formula & space group & system & functional & remark & net spin moment of the cell [μB] & largest spin moment on one atom [μB] \\
\hline
GaAl2P2As & P3m1 & Hg_Al (next to 3 As and 1 P), 1 of 8 replaced & PBE+D3 & doubtful: the cell isn't fully relaxed & 0.555 & 0.148 \\
Sc4InGaN6 & C2/m & V_Sc⁰ (site 1 of 2), 24-atom supercell & revPBE & doubtful & 0.228 & 0.138 \\